{"compound": "α-cristobalite SiO2(101) with 4.9 single silanols per nm²", "system": "P atom (in a molecule with no bond to the surface; bonded to 3 C) of intact adsorbed PEt3, coverage 0.61 per nm²", "method": "PBEsol ΔSCF on r2SCAN+rVV10 geometries", "remark": "not checked against measurements", "core-level P 2p3/2 binding-energy shift (relative to P bonded to 3 C in gaseous PEt3) [eV]": 0.23}
{"compound": "reaction NiCp2(g) + HCHO(g) → Ni(s) + 2 CpH(g) + CO(g)", "method": "rev-vdW-DF2", "remark": "this method missed its lab check, putting depositions too far uphill", "E_elec(products) − E_elec(reactants) [eV]": -0.50, "Gibbs free energy of reaction at 200 °C and 1 bar partial pressure of each gas [eV]": -1.25, "Gibbs free energy of reaction at 300 °C and 1 bar partial pressure of each gas [eV]": -1.39, "Gibbs free energy of reaction at 400 °C and 1 bar partial pressure of each gas [eV]": -1.54}
{"compound": "Ge monovacancy near the interface between GeO₂ and Ge(001)", "system": "Ge side of interface 1, 7.9 Å in, site bound to 4 Ge", "method": "HSE06", "remark": "one site in one model", "total spin magnetic moment (q = 0) [Bohr magnetons]": 0.00, "shortest distance between Ge atoms on opposite sides of the vacancy, charge state 0 [Å]": 3.12}
{"compound": "adsorbate-free MgO(100)", "system": "recoil ejection of Mg from the surface, 1.41 nm² cell at 0 K, Mg with 5 Mg-O bonds to the surface lying 0.04 Å below the highest atom, kick at 50° from the outward normal and a random open azimuth", "method": "PBEsol on r2SCAN geometries", "remark": "not checked against measurements", "ΔE for removal of neutral Mg to infinity (all atoms frozen) [eV]": 10.57}
{"compound": "ZrSi₂(021) slab with one As atom substituted at the Zr site 4.6 Å below its Si-terminated surface", "system": "unit-cell axes c < a < b", "method": "BEEF-vdW on rescaled rev-vdW-DF2 geometries", "remark": "the same calculation in rev-vdW-DF2 missed its lab check on pure metals; metastable, as a structure with a displaced host atom lies lower", "ΔE for host + AsH₃(g) → host with As in place of one Zr + 3/2 H₂(g) + Zr(s) [eV]": 3.62}
{"compound": "orthorhombic Mo₂C (dimolybdenum carbide)", "space_group": "Pbcn", "system": "vacancy-assisted platinum migration, substituting for Mo, with an Mo vacancy partner, cell setting a < c < b", "method": "r2SCAN", "QTAIM charge of Pt in the ground-state configuration [e]": -0.31, "magnetic moment of Pt in the lowest-energy state [Bohr magnetons]": 0, "relaxation volume in the lowest-energy state [Å³]": -4.3, "d_min(Pt-C) in the lowest-energy configuration [Å]": 2.08}
{"compound": "Zn-for-Ir substitution at the Σ5 (310)[001] symmetric tilt grain boundary in IrAl of CsCl type", "system": "one segregated atom for every 0.85 nm² of boundary", "method": "r2SCAN", "remark": "not checked against measurements", "min E_seg vs. substitutional solute in bulk IrAl (E_seg < 0: segregation favored) [eV]": -1.08}
{"compound": "the gas-phase dissociative ionization e⁻ + Cr(CO)4(PMe3) → Cr(CO)4⁺ + PMe3 + 2 e⁻", "method": "r2SCAN-D4//ωB97X-D3(BJ)", "remark": "not checked against measurements; a ground state's spin is unsure", "thermodynamic threshold energy at 0 K [eV]": 9.73}
{"compound": "amorphous In-Zn oxide (In:Zn = 5:1)", "system": "O atom (neighbours Zn at 2.05 Å (which has 5 O), In at 2.14 Å (5 O), In at 2.17 Å (6 O), In at 2.17 Å (5 O); 3.39 Å from the defect) at an O vacancy (charge +2; the missing O was bonded to 3 In and 1 Zn; nearest metals Zn at 1.3 Å, In at 2.3 Å, In at 2.4 Å, In at 2.9 Å and Zn at 3.2 Å), 1 eV broadening, energy scale calibrated to ZnO's measured peak", "method": "LAK with a full core hole on r2SCAN geometries", "remark": "not checked against measurements; a learned potential made the glass; includes a lasting rearrangement of the glass", "cross section at the 1st of 3 maxima in the O K-edge NEXAFS spectrum [Mb]": 0.76, "O K-edge absorption cross section at the 2nd of 3 peaks [Mb]": 0.99, "σ_peak (O K-edge XAS, peak 3 of 3) [Mb]": 0.58}
{"compound": "chlorinated α-Al₂O₃(0001), with 5.1 terminal Cl and 5.1 bridging OH per nm²", "system": "reaction O-H* + AlMe2(OiPr) → O-AlMe(OiPr)* + CH4 (first ligand exchange), 1.37 nm² supercell", "method": "r2SCAN+rVV10", "formed Al-O bond length in the final state (FS) [Å]": 1.94}
{"compound": "gas-phase ion-pair formation e⁻ + NbCl5(OMe2) → NbCl4(OMe2)⁺ + Cl⁻ + e⁻", "method": "B2GP-PLYP-D3(BJ)//ωB97X-D3(BJ)", "remark": "not checked against measurements", "thermodynamic threshold energy at 0 K [eV]": 6.63}
{"compound": "the reaction Ru(CH2CHCHCH2)(CO)3* → Ru(CH2CHCHCH)(CO)3* + H* on Ru(0001)", "method": "RPBE//rev-vdW-DF2", "remark": "a ligand is bound by another atom than usual", "forward activation barrier from the adsorbed reactant [eV]": 0.33}
{"compound": "vapor-phase exchange reaction [Pt(acac)2] + SiH₂Cl₂ → [PtH(acac)] + SiHCl₂OC(CH₃)(CHC(CH₃)(O))", "system": "acac: acetylacetonate", "method": "PBE0-D3(BJ)//ωB97X-D3(BJ)", "remark": "not checked against measurements", "enthalpy barrier at 298 K with respect to the free reactants on the singlet potential energy surface [kJ/mol]": 99.8}
{"compound": "a-InGaZnO (In:Ga:Zn = 3:2:1)", "system": "Ga atom (bonded to 5 O; to 4 O without the defect; 2.36 Å from the defect) at interstitial H (charge -1; as a hydroxyl; nearest metals Ga at 2.4 Å, Ga at 2.5 Å, Zn at 2.5 Å, In at 2.7 Å and In at 2.7 Å)", "method": "LAK on r2SCAN geometries", "remark": "such values missed their lab check; a learned potential made the glass; it may ionize in a larger cell; metals trap two of the electrons, and in HSE06 such forms are almost never as stable as charge +1; the sign means little, as η is near 1", "quadrupole interaction constant C_Q of the ⁷¹Ga nucleus [MHz]": -29.3}
{"compound": "cubic Mo (molybdenum)", "space_group": "Im3̄m", "system": "Ge_Mo at a ⟨100⟩-type edge dislocation, dislocation with b = ⟨100⟩ lying along ⟨011⟩ in the (011) slip plane, defect–image distance 8.9 Å along the line", "method": "PBEsol", "distance between Ge and its closest neighboring atom at the core [Å]": 2.52, "q_Löwdin(Ge) at the dislocation core [e]": -0.48, "core-centre distance of the minimum-energy site [Å]": 1.6, "excess Voronoi volume of its most stable site in the clean dislocation core [%]": -6.2}
{"compound": "gas-phase dissociative electron attachment e⁻ + S(OEt)2 → S(OEt) + OEt⁻", "method": "B2GP-PLYP-D3(BJ)//ωB97X-D3(BJ)", "remark": "not checked against measurements", "thermodynamic threshold energy at 0 K [eV]": 1.03}
{"compound": "reaction Pt(CH3)2(Cp)* → Pt(CH3)2* + (Cp)* on Si-terminated PtSi(011) (axes b < a < c)", "method": "harmonic transition-state theory on RPBE//rev-vdW-DF2", "remark": "a pose with a barely broken bond is lower; the barrier may be too low, as DFT didn't follow the whole path", "log10 of the site-normalized backward rate constant in s⁻¹ at unit coverages, 300 °C": 0.6}
{"compound": "hexagonal lanthanum oxide", "space_group": "P3̄m1", "system": "Oᵢ center, total magnetic moment 0 μB for q = 0 and 1 μB for q = -1, metastable configuration at q = 0", "method": "HSE06", "remark": "one charge is never the lowest (negative U)", "E(−1/0) - E_VBM [eV]": 2.20, "E_CBM - E(−1/0) [eV]": 3.04}
{"compound": "reactant complex of the gas-phase silylation Cu(P(CH3)3)(acac) + Si2H6 → Cu(P(CH3)3)(SiH3) + SiH3OC(CH3)(CHC(CH3)(O))", "system": "singlet; acac: acetylacetonate", "method": "r2SCAN-D4//ωB97X-D3(BJ)", "remark": "not checked against measurements", "enthalpy minus the summed enthalpies of the isolated reactants, all at 298 K [kJ/mol]": -25.7}
{"compound": "Si monovacancy near the interface between HfSiO₄ and Si(001)", "system": "8.6 Å inside the Si from Si/HfSiO₄ interface 1 (top (001) face of Si), site with 4 bonds to Si", "method": "HSE06", "remark": "one site in one model; the defect moves or rebonds away from this site; not converged with the cell's size; this method missed its lab check", "spacing of the (q/q−1) and (q+1/q) charge transition levels, U_eff = ε(q/q−1) − ε(q+1/q), at q = 0 [eV]": 0.53, "spacing of the (q/q−1) and (q+1/q) charge transition levels, U_eff = ε(q/q−1) − ε(q+1/q), at q = -1 [eV]": 0.37}
{"compound": "reaction Cu(P(CH3)3)(acac)(g) + [AlCl3]2(g) + 2 H2(g) → CuAl(s) + Al(acac)Cl2(g) + P(CH3)3(g) + 4 HCl(g)", "system": "acac: acetylacetonate", "method": "ωB97M(2) with measured sublimation enthalpies and rev-vdW-DF2's formation energy of the solid", "remark": "the same calculation in ωB97M-V missed its lab check", "heat of reaction at 298 K (ΔH) [eV]": 2.75}
{"compound": "wurtzite GaN", "space_group": "P63mc", "system": "Mn on Ga's site next to a vacancy of N, charge 0, spin 5/2, about Cs symmetry, nucleus: Ga with 4 N at 1.94 to 1.97 Å, 5.13 Å from the atom with the most spin", "method": "HSE06", "⁶⁹Ga quadrupole coupling constant [MHz]": 6.86, "EFG asymmetry parameter η": 0.04, "atomic spin population (Voronoi partitioning) [electrons]": 0.004, "integrated s spin density inside the atomic PAW sphere [electrons]": 0.001, "Np↑ − Np↓ in the atom's PAW sphere [electrons]": 0.003}
{"compound": "a-InGaZnO₄ surface at a coverage of 6.9 OH/nm²", "system": "band of the bend of OH bonded to Ga and In (mixed with the antisymmetric W-F stretch of F bonded to W; the 4th highest in wavenumber of 4 such; one mode per cell) at the reacting site before the step O-H* + O-WF5* → (O)2WF4* + HF (earlier: WF6 binds at O-H and loses F as HF), 1.2 nm² surface cell", "method": "r2SCAN+rVV10", "remark": "one small patch, and a learned potential made the glass", "relative contribution of the named vibration to the band [%]": 37}
{"compound": "monoclinic hafnium oxide", "system": "(S_O–Lu_Hf) defect complex, charge 0, spin 1/2, on the O site with 3 Hf at a mean 2.08 Å, about C1 symmetry, nucleus: O with 3 Hf at 2.08 to 2.15 Å, 2.57 Å from the atom with the most spin", "method": "r2SCAN on HSE06 geometries", "remark": "this charge is never the stable one", "¹⁷O CQ [MHz]": -1.23, "atomic spin population (Voronoi partitioning) [electrons]": 0.033}